Calculations on Hf2ZrTi3Sn3 (space group No. 38) with DFT-HSE06 (remark: doubtful: it includes the strain energy of another functional's geometry) yield an energy of mixing ΔE_mix (reference states: ZrTiSn and HfTiSn, both in space group P-62m) of -0.093 meV per atom.